formula & symmetry & system & functional & remark & magnetic moment [μ_B/atom] & measured \\
\hline
MnSnSe3 & R3 & spins ferromagnetic & HSE06 & - & 0.76 & - \\
rhombohedral Cd1 Mn1 Se1 Te1 & R3m, No. 160 & +2% [0001] uniaxial strain, lateral dimensions fixed & PBEsol & not the ground state & 1.25 & - \\
Fe2NF & R-3m & - & LAK & - & 1.71 & - \\
L12 Pt3Fe & Pm-3m & - & PBE & not the ground state & 1.05 & Pt3Fe (disordered, Fm-3m): saturation moment per atom 1 μB (disordered by plastic deformation, 24.9 at.% Fe) \\
orthorhombic Cr2 Hf1 N4 Zr1 & Cmmm, No. 65 & ε$_{biax}$ = -4.5% in the (001) plane & WC & - & 0.67 & - \\
cubic Ce3 Tl1 & Pm$\bar{3}$m, No. 221 & biaxially strained by +3% in the (001) plane, cell otherwise fixed & PBEsol & - & 0.72 & - \\
full-Heusler CrCo$_2$Al & - & ε$_{biax}$ = +1.5% in the (111) plane & PBE & - & 0.75 & unstrained CrCo2Al (Fm-3m): saturation moment per atom 0.388 μB (at 4.2 or 5 K) \\
orthorhombic Co1 Fe1 & Pmm2, No. 25 & - & rSCAN & - & 2.31 & Co1 Fe1 (phase not stated): saturation moment per atom 2.4 μB (293 K) \\
RbCuAlN2 & P-4m2 & - & AM05 & - & 0.11 & - \\
tetragonal Fe6 Ge1 Pt1 & P4/mmm, No. 123 & - & revPBE & - & 1.84 & - \\
trigonal Cr2 Mn2 O9 Sb2 & P$\bar{3}$c1, No. 165 & - & PBE+U & - & 1.01 & - \\
L12 MnPd$_3$ & - & - & PBEsol & - & 1.12 & - \\
trigonal O9 V2 Zn4 & P$\bar{3}$c1, No. 165 & - & PBE+U & - & 0.00 & - \\
cubic Gd1 Ru2 & Fd$\bar{3}$m, No. 227 & - & LAK & doubtful & 1.82 & Gd1 Ru2 (phase not stated): saturation moment per atom 2.12 μB \\
Co & Fm-3m & - & PBEsol & - & 1.62 & saturation moment per atom 1.7 μB (fcc, approximate value) \\
orthorhombic Co2 Ir1 & Immm, No. 71 & ε$_{biax}$ = +4.5% in the (010) plane & revPBE & - & 0.00 & - \\